IrCo8 (space group I4/mmm) was studied in vdW-DF-cx, where its magnetic moment equals 1.4 μB per atom.

Within MACE-MPA-0 (machine-learned potential), Y4TiSb5 (space group I4/m) (remark: without LO-TO splitting) is found to have a highest zone-center phonon of 172 cm⁻¹.

Au2CdGeS4 (space group I-42m) was studied in PET-MAD-S 1.6 (machine-learned potential), where its formation energy equals -0.3 eV per atom.

Within PET-OMat-S (machine-learned potential), Ti4TaSi5 (space group P4/mmm) is found to have a lowest optical phonon at the zone centre (negative if imaginary) of 40.49 cm⁻¹.